Calculated properties

With r2SCAN meta-GGA, we obtain for BaAl2 (No. 227) (on the lattice of CaAl2) a DOS near E_F (about ±0.2 eV) of 0.444 states/eV per atom, an arithmetic mean of the Voigt and Reuss shear moduli of 54.15 GPa, an isotropic Young's modulus in the Voigt–Reuss–Hill (VRH) scheme of 135.2 GPa, a second-order elastic constant C11 of 158.2 GPa, a second-order elastic constant C12 of 55.25 GPa and a second-order elastic constant C44 of 56.03 GPa.

With DFT (PBEsol), we obtain for Ge2Sb2S5 (Cm) an average volume per atom of 23 Å3/atom.

Calculations on PdNi3 (No. 12) (+1.6% uniaxial strain along [001]) with MEAM (force field) yield a strain energy per atom of 1.179 meV per atom and a stress along the uniaxial loading direction (positive for tension) of 1.997 GPa.

Calculations on violarite (FeNi2S4) (Fd-3m) (-1.5% biaxial strain in the (110) plane) with DFT (PBE) yield a calculated band gap of 0.0 eV.

Calculations on W3MoS2Se6 (Pm) with DFT (PBE) (remark: doubtful: it includes the strain energy of another functional's geometry) yield a heat of formation of -0.6 eV/atom.

Calculations on Ag2SeBr6 (No. 225) with PBE+D3(BJ) yield a hole conductivity effective mass (directional harmonic mean) of 0.962 m₀.

With PET-OMat-S+D3(BJ) (machine-learned potential), we obtain for AlIn2N3 (No. 164) (on the lattice of AlSc2N3) a lowest ω_opt(Γ) (< 0 if imaginary) of 135.3 cm^-1.

With PET-OMat-S (machine-learned potential), we obtain for YSc4InN6 (No. 99) an arithmetic mean of the Voigt and Reuss shear moduli of 118.8 GPa, an isotropic Young's modulus in the Voigt–Reuss–Hill (VRH) scheme of 289.3 GPa, a second-order elastic constant C11 of 364.5 GPa, a second-order elastic constant C12 of 65.20 GPa, a second-order elastic constant C13 of 104.9 GPa and a second-order elastic constant C33 of 265.4 GPa.